Simulation summary

formula, symmetry, case, method, remark, result, measured
PtPd9Sn2, P4/mmm, "Pb atom occupying a Sn lattice site, on 1 of 8 sublattice sites", GGA-PBEsol, -, ΔE_sub 1.07 eV, -
2H-WSe2, P63/mmc, "Fe substituting for W, 1 in 8", GAM, -, calculated HOMO-LUMO energy gap ΔEHL 0.000 eV, -
Cr2Mn, P-3m1, "(10-11) surface plane, 9.9 Å thick layer", r²SCAN, -, mean distance to the closest neighbouring atom 2.317 Å; film thickness measured between the outermost atomic centers 8.934 Å; shortest nearest-neighbor distance 2.262 Å, -
Sr2Cu3Se2O2, I4/mmm, "neutral Cu self-interstitial, 36 atoms per supercell", HSE06, "doubtful: a missing or small moment may come from starting with too little spin, or none", density of states within about 0.4 eV of the Fermi energy 0.053 states/eV per atom, -
MgY2CoO6, R-3, -, r²SCAN+rVV10, "doubtful: the run may have ended in a false, metastable or unconverged electronic or spin state", density of states within about 0.2 eV of the Fermi energy 0.494 states/eV per atom; spin polarization P close to the Fermi level -100 %; largest local spin magnetic moment μ_spin 0.751 Bohr magnetons, -
PtTeCl2, P-1, "sheet, 4 layers", HSE06, -, "calculated direct gap Eg,dir 1.998 eV", -
Ta2NbCN2, P3m1, "(11-20) surface plane, 4.4 Å thick layer", GGA-PBEsol, -, surface formation energy 3.27 J/m^2, -
Na6LaLuAs4, C2/m, -, OFR2, -, hole effective mass (harmonic mean over directions) 0.581 m₀, -
Ti5TaRu6, Immm, "neutral Ru on the Ti site (site 1 of 3), relative to the pure elements, supercell of 24 atoms", GGA-PBEsol, -, E_form 2.57 eV, -
Pb2CdSn2S5, R-3m, "(11-20) surface, 8.1 Å film", HSE03, -, ionization potential 4.88 eV, -
La5Co2Sn, Fmmm, "Ru substituting for Co, 1 in 8", HSE12s, -, density of states within about 0.4 eV of the Fermi energy 0.812 states/eV per atom, -
Cu2Al2S3Se, C2, "Mn atom occupying a Cu lattice site, on 1 of 8 sublattice sites", HSEsol, "doubtful: the moment doesn't fit the electron count, so bands are partly filled on this k-mesh", calculated largest gap near EF 2.392 eV; calculated HOMO-LUMO energy gap ΔEHL 0.000 eV; net spin magnetization integrated over the cell 4.5 Bohr magnetons; largest local spin magnetic moment μ_spin 4.249 Bohr magnetons, -
Ti5Nb5Si6, Cm, -, r²SCAN, -, density of states within about 0.4 eV of the Fermi energy 0.731 states/eV per atom, -
Mg2CuAs2O8, P-1, "(001) surface plane, 18.6 Å thick layer", r²SCAN, -, CBM depth below vacuum 5.73 eV, -
Mg4La2PtPd, Amm2, "Y atom occupying a La lattice site (next to 10 Mg and 3 Pd), on 1 of 6 sublattice sites", r²SCAN, -, ΔE_sub 0.07 eV, -
Ti5Mo5Ge3Si3, Cm, "Hf substituting for Ti (next to 2 Ge, 2 Mo, 3 Si and 4 Ti), 1 in 10", HSE12s, -, density of states within about 0.4 eV of the Fermi energy 0.405 states/eV per atom, -
PbB2Se4, I422, "(100) surface plane, 7.4 Å thick layer", HISS+SOC, -, CBM depth below vacuum 4.45 eV, -
AlAs (aluminum arsenide), P4_2/mnm, "Sn atom occupying an As lattice site, on 1 of 16 sublattice sites", HSE06, -, calculated largest gap near EF 1.270 eV; calculated HOMO-LUMO energy gap ΔEHL 0.000 eV, "undoped AlAs (zinc blende, F-43m): band gap 2.15 eV (300 K, indirect)"
CoPtO4, I4_1md, "Cu atom occupying a Co lattice site, on 1 of 4 sublattice sites", r²SCAN, -, ΔE_sub 2.07 eV, -
KNa2VO4, I-42m, "(100) surface plane, 5.7 Å thick layer", r²SCAN+rVV10, -, surface formation energy 0.62 J/m^2, -
HfZr2C3, I4/mmm, -, r²SCAN, -, density of states within about 0.2 eV of the Fermi energy 0.121 states/eV per atom, -
RbKAlF5, Pmmm, "Cl substituting for F (2-fold site), 1 in 20", r²SCAN+D3(BJ), -, calculated largest gap near EF 6.691 eV; calculated HOMO-LUMO energy gap ΔEHL 6.691 eV, -
W6Mo, Fmmm, "(010) surface plane, 8.9 Å thick layer", EAM (force field), -, surface formation energy 2.51 J/m^2, -
La10In3Sb3, P-62m, "neutral In self-interstitial, relative to the pure elements, supercell of 32 atoms", HSE06, doubtful: it includes the strain energy of another functional's geometry, E_form -0.84 eV, -
Fr4RbBr5, Immm, "(010) surface plane, 3.6 Å thick layer", GGA-PBEsol, -, "calculated direct gap Eg,dir 3.967 eV", -
MgYNi2Si2, P-3m1, "(10-10) surface, 17.4 Å film", GGA-PBEsol, -, surface formation energy 2.15 J/m^2, -
CsTlCu2Cl4, I222, -, PET-OMAD-S+D3(BJ) (machine-learned potential), doubtful: it relaxed to a cell whose proportions differ from the given one's by over 8%; without LO-TO splitting, ω_max(Γ) 397 cm⁻¹, -
In3Ga2As2Sb3, C2, -, N12, -, atomic volume 29.5 Å3/atom, -
ZrWMoN2, Cc, -, HISS, -, density of states within about 0.4 eV of the Fermi energy 0.234 states/eV per atom, -
MoNi3, P6_3/mmc, "Co atom occupying a Mo lattice site, on 1 of 6 sublattice sites", optPBE-vdW, doubtful: it includes the strain energy of another functional's geometry, ΔE_sub 0.04 eV, -
Ta2Co3Au2, R-3m, "(0001) surface, 6.6 Å film", r²SCAN, doubtful: the reference from which the result counts may be unsound, surface formation energy 1.13 J/m^2, -
K8Na3Tl13, R-3m, "neutral K interstitial, 24-atom cell, from the pure elements", GGA-PBEsol, -, E_form 0.80 eV, -